Formula & Symmetry & System & Functional & Frequency below which heat is carried (50%) [cm-1] & Frequency below which heat is carried (90%) [cm-1] \\
\hline
Ba1 In2 O14 P4 & C2/c & at 300 K & r²SCAN & 55 & 203 \\
P2 Pd1 & Pa$\bar{3}$ & at 600 K & r²SCAN & 97 & 166 \\
Fe4 O11 Sr4 & Cmmm & at 300 K & r²SCAN+U & 70 & 313 \\
Au1 Ga1 O2 & R$\bar{3}$m & at 300 K & r²SCAN & 79 & 212 \\